Co3Ru [P-6m2, hexagonal] | PBEsol (remark: doubtful) | magnetocrystalline anisotropy (positive for an easy axis) -0.062 meV/atom | magnetocrystalline anisotropy per volume (positive for an easy axis) -0.892 MJ/m³
PtPd3Ni4 [I4/mmm, tetragonal] | PBEsol (remark: doubtful) | magnetocrystalline anisotropy (positive for an easy axis) 0.132 meV/atom | magnetocrystalline anisotropy per volume (positive for an easy axis) 1.674 MJ/m³
IrNi5 [P-62m, hexagonal], -1.5% equibiaxial strain in (0001) | PBEsol (remark: doubtful) | magnetocrystalline anisotropy (positive for an easy axis) 0.586 meV/atom | magnetocrystalline anisotropy per volume (positive for an easy axis) 8.596 MJ/m³
CoPt5 [P4/mmm, tetragonal] | PBEsol (remark: doubtful) | magnetocrystalline anisotropy (positive for an easy axis) 0.143 meV/atom | magnetocrystalline anisotropy per volume (positive for an easy axis) 1.596 MJ/m³
TaCo [Pm-3m, cubic], -1% equibiaxial strain in (001) | PBEsol (remark: not the ground state; doubtful) | magnetocrystalline anisotropy (positive for an easy axis) 0.262 meV/atom | mean in-plane stress, positive in tension 0.923 GPa
CrMnPt4Al2 [P4/mmm], on the lattice of CrMnRh4Al2 | PBEsol (remark: doubtful) | magnetocrystalline anisotropy (positive for an easy axis) -0.089 meV/atom | magnetocrystalline anisotropy per volume (positive for an easy axis) -1.081 MJ/m³
FeCo2Pt [P4/mmm, tetragonal] | PBEsol (remark: doubtful) | magnetocrystalline anisotropy (positive for an easy axis) 0.017 meV/atom | magnetocrystalline anisotropy per volume (positive for an easy axis) 0.232 MJ/m³
FeCoPt [P63/mmc], at 3 GPa | PBEsol (remark: doubtful) | magnetocrystalline anisotropy (positive for an easy axis) -2.745 meV/atom | magnetocrystalline anisotropy per volume (positive for an easy axis) -35.75 MJ/m³
Ti2FeN [P6_3/mmc, hexagonal] | PBEsol (remark: doubtful) | magnetocrystalline anisotropy (positive for an easy axis) -0.019 meV/atom | magnetocrystalline anisotropy per volume (positive for an easy axis) -0.263 MJ/m³
Fe2CrCSn [P4/mmm, tetragonal], -1% equibiaxial strain in (001) | PBEsol (remark: doubtful) | magnetocrystalline anisotropy (positive for an easy axis) -0.042 meV/atom | magnetocrystalline anisotropy per volume (positive for an easy axis) -0.595 MJ/m³
Co2PtNi3 [P3m1, trigonal] | PBEsol (remark: doubtful) | magnetocrystalline anisotropy (positive for an easy axis) 0.275 meV/atom | magnetocrystalline anisotropy per volume (positive for an easy axis) 3.842 MJ/m³
CoPt3 [Cmmm, orthorhombic] | LDA (remark: doubtful) | magnetocrystalline anisotropy (positive for an easy axis) 0.114 meV/atom | magnetocrystalline anisotropy per volume (positive for an easy axis) 1.327 MJ/m³; vs experimental value: CoPt3 (phase not stated): magnetic anisotropy constant 0.38 MJ/m³ (uniaxial perpendicular Ku, polycrystalline MBE film grown on silica at 300 C)
Os2Co3Ge [P-3m1] | BEEF-vdW (remark: doubtful) | magnetocrystalline anisotropy (positive for an easy axis) -0.133 meV/atom | magnetocrystalline anisotropy per volume (positive for an easy axis) -1.688 MJ/m³ | orbital moment of the most magnetic element 0.031 μB
FePt4PdAs [P4/mmm, tetragonal] | PBEsol (remark: doubtful) | magnetocrystalline anisotropy (positive for an easy axis) -0.302 meV/atom
MoFe2AuN [P4/mmm, tetragonal] | PBEsol (remark: doubtful) | magnetocrystalline anisotropy (positive for an easy axis) 0.069 meV/atom | magnetocrystalline anisotropy per volume (positive for an easy axis) 0.913 MJ/m³
Co3PtNi2 [P3m1] | PBEsol (remark: doubtful) | magnetocrystalline anisotropy (positive for an easy axis) 0.174 meV/atom | magnetocrystalline anisotropy per volume (positive for an easy axis) 2.445 MJ/m³
CuFeBi [P4/nmm], -0.8% uniaxial strain along [001] | PBEsol (remark: doubtful: differences from other cells or methods may come from unequal k-meshes, smearings or other settings) | magnetocrystalline anisotropy (positive for an easy axis) -0.234 meV/atom | magnetocrystalline anisotropy per volume (positive for an easy axis) -2.241 MJ/m³
MnNi2Al4 [R-3m, rhombohedral] | PBEsol (remark: doubtful) | magnetocrystalline anisotropy (positive for an easy axis) -0.023 meV/atom | magnetocrystalline anisotropy per volume (positive for an easy axis) -0.285 MJ/m³
TaMoCo4Al2 [P4/mmm] | PBEsol (remark: doubtful) | magnetocrystalline anisotropy (positive for an easy axis) 0.013 meV/atom | magnetocrystalline anisotropy per volume (positive for an easy axis) 0.168 MJ/m³
AgCo8 [I4/mmm, tetragonal] | PBEsol (remark: doubtful) | magnetocrystalline anisotropy (positive for an easy axis) 0.058 meV/atom | magnetocrystalline anisotropy per volume (positive for an easy axis) 0.842 MJ/m³
Co3Ni [P-6m2, hexagonal], at a pressure of 16 GPa | WC (remark: doubtful: differences from other cells or methods may come from unequal k-meshes, smearings or other settings) | magnetocrystalline anisotropy (positive for an easy axis) 0.016 meV/atom | magnetocrystalline anisotropy per volume (positive for an easy axis) 0.257 MJ/m³
MoCo4Pt [F-43m, cubic], +3% biaxial strain in (001), no Poisson relaxation | LDA (remark: doubtful) | magnetocrystalline anisotropy (positive for an easy axis) -0.008 meV/atom | magnetocrystalline anisotropy per volume (positive for an easy axis) -0.105 MJ/m³ | orbital moment of the most magnetic element 0.039 μB | energy relative to the unstrained cell 40.47 meV/atom | mean in-plane stress, positive in tension 17.20 GPa
FePtPdCu [I-4m2, tetragonal] | PBEsol (remark: doubtful) | magnetocrystalline anisotropy (positive for an easy axis) -0.078 meV/atom
YCrPt6 [P4/mmm, tetragonal] | LDA (remark: doubtful) | magnetocrystalline anisotropy (positive for an easy axis) 0.071 meV/atom | magnetocrystalline anisotropy per volume (positive for an easy axis) 0.743 MJ/m³